tetragonal BiYLa in I4/mmm, no. 139 by r2SCAN+rVV10 -> field gradient Vzz (Bi) -0.33 ×10²¹ V/m², field gradient's asymmetry (Bi) 0.00, quadrupole coupling size (Bi) 3.39 MHz, highest NQR line (Bi) 0.565 MHz
rhombohedral ZrY3S6 in R-3, no. 148 by r2SCAN meta-GGA -> field gradient Vzz (Y) -4.77 ×10²¹ V/m², field gradient's asymmetry (Y) 0.38
orthorhombic CuNiCa in Imma, no. 74 by r2SCAN meta-GGA -> field gradient Vzz (Ca) -0.16 ×10²¹ V/m², field gradient's asymmetry (Ca) 0.82, quadrupole coupling size (Ca) 0.160 MHz, highest NQR line (Ca) 0.032 MHz, field gradient Vzz (Ni) -3.27 ×10²¹ V/m², field gradient's asymmetry (Ni) 0.23
orthorhombic In5Ca in Immm, no. 71 by r2SCAN meta-GGA -> field gradient Vzz (Ca) -0.77 ×10²¹ V/m², field gradient's asymmetry (Ca) 0.84, quadrupole coupling size (Ca) 0.764 MHz, highest NQR line (Ca) 0.151 MHz
triclinic SnFeF4 in P-1, no. 2 by r2SCAN+U -> field gradient Vzz (Sn) -18.9 ×10²¹ V/m², field gradient's asymmetry (Sn) 0.28
Sr5InGa5 in P-6m2 by r2SCAN meta-GGA -> field gradient Vzz (In) 2.68 ×10²¹ V/m², field gradient's asymmetry (In) 0.00, quadrupole coupling size (In) 50.1 MHz, highest NQR line (In) 8.35 MHz
hexagonal SnHf4PN2 in P-6m2, no. 187 by r2SCAN meta-GGA -> field gradient Vzz (Sn) -22.8 ×10²¹ V/m², field gradient's asymmetry (Sn) 0.00, field gradient Vzz (P) 0.72 ×10²¹ V/m², field gradient's asymmetry (P) 0.00, field gradient Vzz (N) -0.27 ×10²¹ V/m², field gradient's asymmetry (N) 0.00
tetragonal PdNi2 in I4/mmm, no. 139 by r2SCAN meta-GGA -> field gradient Vzz (Ni) 1.04 ×10²¹ V/m², field gradient's asymmetry (Ni) 0.00, quadrupole coupling size (Ni) 4.09 MHz, highest NQR line (Ni) 2.05 MHz, field gradient Vzz (Pd) 1.42 ×10²¹ V/m², field gradient's asymmetry (Pd) 0.00
tetragonal Sn2AlNi7As2 in I4/mmm, no. 139 by r2SCAN meta-GGA -> field gradient Vzz (Al) -0.35 ×10²¹ V/m², field gradient's asymmetry (Al) 0.00, quadrupole coupling size (Al) 1.24 MHz, highest NQR line (Al) 0.372 MHz, field gradient Vzz (Sn) 6.40 ×10²¹ V/m², field gradient's asymmetry (Sn) 0.00
CaYAu2 in P4/mmm by r2SCAN meta-GGA -> field gradient Vzz (Ca) -0.79 ×10²¹ V/m², field gradient's asymmetry (Ca) 0.00, quadrupole coupling size (Ca) 0.776 MHz, highest NQR line (Ca) 0.166 MHz, field gradient Vzz (Y) 0.72 ×10²¹ V/m², field gradient's asymmetry (Y) 0.00
Ca2Ir3CuGe4 in P-4m2 by r2SCAN meta-GGA -> field gradient Vzz (Ca) 1.47 ×10²¹ V/m², field gradient's asymmetry (Ca) 0.43, quadrupole coupling size (Ca) 1.45 MHz, highest NQR line (Ca) 0.305 MHz, field gradient Vzz (Cu) 3.96 ×10²¹ V/m², field gradient's asymmetry (Cu) 0.00
tetragonal Ac2GeMoO8 in I-4, no. 82 by r2SCAN meta-GGA -> field gradient Vzz (Ge) 1.59 ×10²¹ V/m², field gradient's asymmetry (Ge) 0.00, quadrupole coupling size (Ge) 7.52 MHz, highest NQR line (Ge) 1.25 MHz, field gradient Vzz (Mo) 8.99 ×10²¹ V/m², field gradient's asymmetry (Mo) 0.00
hexagonal InCa3N3 in P6_3/m, no. 176 by r2SCAN meta-GGA -> field gradient Vzz (Ca) 4.69 ×10²¹ V/m², field gradient's asymmetry (Ca) 0.22, quadrupole coupling size (Ca) 4.62 MHz, highest NQR line (Ca) 0.986 MHz, field gradient Vzz (In) 32.9 ×10²¹ V/m², field gradient's asymmetry (In) 0.00
triclinic C8H7BrO2Ru in P-1, no. 2 by r2SCAN+rVV10 -> field gradient Vzz (Ru) 10.7 ×10²¹ V/m², field gradient's asymmetry (Ru) 0.67, quadrupole coupling size (Ru) 119 MHz, highest NQR line (Ru) 33.2 MHz, field gradient Vzz (Br) 43.8 ×10²¹ V/m², field gradient's asymmetry (Br) 0.04
Ti3Ta3Sn2 in R32 by r2SCAN meta-GGA -> field gradient Vzz (Ti) -2.40 ×10²¹ V/m², field gradient's asymmetry (Ti) 0.16, quadrupole coupling size (Ti) 14.3 MHz, highest NQR line (Ti) 3.06 MHz, field gradient Vzz (Ta) 11.2 ×10²¹ V/m², field gradient's asymmetry (Ta) 0.30
cubic AlFe2Ge in Pm-3m, no. 221 by r2SCAN meta-GGA -> field gradient Vzz (Fe) -1.52 ×10²¹ V/m², field gradient's asymmetry (Fe) 0.01